WNbO5 in I4mm, under an applied pressure of 20 GPa | DFT-PBEsol | average DOS within approximately ±0.2 eV of the Fermi level 0.172 states/eV per atom
Al4CuAg in I422 | MACE-MPA-0 (machine-learned potential) | formation energy per atom -0.02 eV/atom
Al2Sc3N5 in R-3m, +1.5% [11-20] uniaxial strain, lateral dimensions fixed | PET-OMat-S (machine-learned potential) | E_strain 3.024 meV/atom | uniaxial stress (+ tensile, − compressive) 6.073 GPa
In3GaTe2Se2 in P3m1, -0.5% biaxial strain in the (0001) plane | HSE06@PBE | theoretical band gap Eg 0.90 eV
GeSi2C2Sn in P3m1 | PET-MAD-S 1.6 (machine-learned potential) | V/N 15.4 Å^3/atom
TiSr2N2Br2 in I4/mmm | GW (G0W0@PBE) | theoretical band gap Eg 0.95 eV
Mg4SSe2Te in Cm | DFT-r2SCAN | formation energy per atom -1.39 eV/atom
NiFe in Pm-3m, constrained to the FePd lattice | DFT-PBEsol | average DOS within approximately ±0.2 eV of the Fermi level 1.827 states/eV per atom | mean Fermi speed 2.437 10⁵ m/s | spin polarization P close to the Fermi level -80.30 % | maximum site-projected spin moment 3.015 μ_B; vs experimental value: unstrained Fe0.5Ni0.5 (alloy, Fm-3m): ordered moment = 2.54 μB (single crystal, for Fe, 300 K, disordered, neutron scattering)
V6BiSb in P-6m2, +3% biaxial strain in the (11-20) plane | DFT-PBEsol | average DOS within approximately ±0.2 eV of the Fermi level 0.827 states/eV per atom
SnZn4SeTe4 in P4mm | rev-vdW-DF2 | V/N 26.7 Å^3/atom
NiFe7 in P-6m2 | r2SCAN+rVV10 | net magnetic moment μ 2.35 μ_B/atom
Ba2CuMn2As4 in Ibam | DFT-PBE | lattice parameter a 11.22 Å | lattice parameter b 12.62 Å | c-axis lattice parameter 5.975 Å